Calculated properties

According to rev-vdW-DF2, NH2 on W(110) with one threefold-hollow O per two surface W atoms in a (2×1) arrangement (adsorbed without dissociation, 0.88/nm²) (remark: not checked against measurements) has an E_ads (negative for stable adsorption) of -3.73 eV.